A Sb atom (in C2H7NSSb; bonded to N and S, and to O of the surface) of the adsorbed product of the step O-Sb(NMe2)2* + H2S → O-Sb(NMe2)(SH)* + HNMe2 (earlier: Sb(NMe2)3 binds at O-H and loses NMe2 as HNMe2) on α-cristobalite SiO$_2$(101) with 4.9 Q³ silanols/nm² (adsorbate coverage of 0.61 per nm²) was studied in r2SCAN on r2SCAN+rVV10 geometries (remark: the product may have lower forms; less sure, as electrons probably drifted into a level that the hole pulls down), where its final-state partial charge on Sb from Bader analysis, including the charge of the core hole equals 1.83 e and its increase in the adsorbate's Bader electron population with the core hole (an overestimate of the charge transfer) equals 0.21.